Simulation summary

Formula  Space group  System  Method  Remark  Surface energy per unit area [J/m2]
TiAu2Cu  P4/mmm  (110) surface, 4.2 Å film  BEEF-vdW  doubtful: it includes the strain energy of another functional's geometry  1.15
Al5P4Sb  I-4  (100) surface, 13.3 Å film  r2SCAN+rVV10  doubtful: it includes the strain energy of another functional's geometry  1.59